First-principles data

1. IrPd2 intermetallic (space group #139), on the lattice of CoPd2: LDA density of states within about 0.2 eV of the Fermi energy 1.600 states/eV per atom, average Fermi velocity 3.545 10⁵ m/s
2. hafnium rhodium silver silicide HfRh4Ag2Si (space group #123): MACE-MPA-0 (machine-learned potential) incompressibility 188 GPa
3. Ga3BN2P2 (space group #156), at 12 GPa: PBEsol density of states within about 0.2 eV of the Fermi energy 0.203 states/eV per atom
4. yttrium indium platinum oxide YInPt2O7 (space group #74): r2SCAN volumetric mass density 9.115 g cm⁻³, avg. NN distance rNN 2.050 Å, cell length a 7.116 Å, cell parameter along the b axis 7.161 Å, cell length c 10.09 Å, mean distance d_avg of the 6 nearest atoms from the Pt site 2.007 Å
5. CuAl3P2S2 (space group #115): PBEsol+U+SOC mh* (harmonic average over directions) 0.452 mₑ, polycrystalline shear modulus in the Voigt-Reuss-Hill approximation 39.16 GPa, Hill Young's modulus EH 101.8 GPa, C11 151.4 GPa, C12 39.78 GPa
6. sodium cadmium arsenide Na4CdAs2 (space group #166), -1.2% biaxial strain in the (0001) plane: HSE06 theoretical minimum direct energy gap 1.194 eV, mh* (harmonic average over directions) 0.637 mₑ, strain-induced change in total energy 1.288 meV per atom, average of the two in-plane principal stresses (tension taken as positive) -0.628 GPa
7. B-type Sc2O3, at 6 GPa: HSE06 d_max from Sc to its first coordination shell 2.342 Å, change in cell volume -2.942 %
8. RuPt2AgCu4 (space group R-3m), +1.5% biaxial strain in the (11-20) plane: TM theoretical band gap 0.00 eV